DFT results

Crystal	System	Method	Remark	Length of the new Si-O bond in the product [Å]	Length of the new H-O bond in the product [Å]
amorphous SiO2 with 4.1×10¹⁴ OH/cm²	reaction O-H* + SiH3(NSi2H6) → O-SiH3* + disilazane (first ligand exchange), 1.45 nm² cell	r²SCAN+rVV10	one patch of a glass that a learned potential made	1.66	0.97